Zr2CoNiSi2 [C2/m, #12], -1.5% axial strain in the [100] direction
functional: optB86b-vdW
electronic density of states near the Fermi level (within about 0.2 eV): 0.585 states/eV per atom

V5WRu4 [P4/mmm, #123]
functional: rev-vdW-DF2
electronic density of states near the Fermi level (within about 0.2 eV): 1.268 states/eV per atom

La3Cd4 [Immm, #71]
functional: HSE06
remark: doubtful
electronic density of states near the Fermi level (within about 0.2 eV): 0.755 states/eV per atom

Bi3S4 [R-3m, #166], (0001) biaxial strain, ε_∥ = +1.6%, ε_⊥ = 0
functional: LDA
electronic density of states near the Fermi level (within about 0.2 eV): 0.359 states/eV per atom
strain energy per atom: 5.252 meV atom⁻¹
half-trace of the in-plane stress tensor (compression negative): 2.195 GPa

Ni5AgP [P4/mmm, #123]
functional: PBEsol
electronic density of states near the Fermi level (within about 0.2 eV): 0.926 states/eV per atom

rock-salt cadmium oxide, +2% (110) biaxial strain
functional: LDA
electronic density of states near the Fermi level (within about 0.2 eV): 0.208 states/eV per atom
Fermi-surface average of v_F: 2.280 10⁵ m/s

body-centered cubic tantalum
functional: r2SCAN
electronic density of states near the Fermi level (within about 0.2 eV): 1.276 states/eV per atom
Fermi-surface average of v_F: 6.140 10⁵ m/s

IrSi [P21/c], -2.4% biaxial strain in the (001) plane
functional: PBEsol
electronic density of states near the Fermi level (within about 0.2 eV): 0.118 states/eV per atom
strain energy per atom: 20.44 meV atom⁻¹
half-trace of the in-plane stress tensor (compression negative): -10.06 GPa